DFT (PBEsol) gives In4SbAs3 (space group P-43m) (+1% biaxial strain in the (001) plane) an E(ε) − E(0) of 0.845 meV atom⁻¹ and a mean biaxial stress (tension positive) of 0.619 GPa.

DFT (r2SCAN) predicts that Sn5Ge3O8 (space group Imm2) (+0.75% biaxial strain in the (001) plane) has a m<sub>e</sub>* of 0.26 m_e.

DFT (PBEsol) predicts that In<sub>4</sub>AlAs<sub>5</sub> (space group Cm, no. 8) (-1.5% uniaxial strain along [010]) has a longest In–X distance (X = first-shell neighbor) of 2.644 Å and a mean ε<sub>trans</sub> of 0.436 %.

DFT (PBE) gives TiCo<sub>2</sub>Ag (space group P4/mmm, no. 123) a D(E) averaged from about 0.2 eV below to about 0.2 eV above E<sub>F</sub> of 0.619 states/eV per atom, a ⟨v<sub>F</sub>⟩ of 2.376 10⁵ m/s, a spin polarisation near the Fermi level of -83.39 % and a maximum site-projected spin moment of 0.641 Bohr magnetons.